First-principles data

## tetragonal Mg2AuInSe4 in I-42m
r2SCAN+rVV10 results
CBM effective mass: 0.14 m₀

## trigonal CsLiSeO4 in P31c
r²SCAN results
CBM effective mass: 0.66 m₀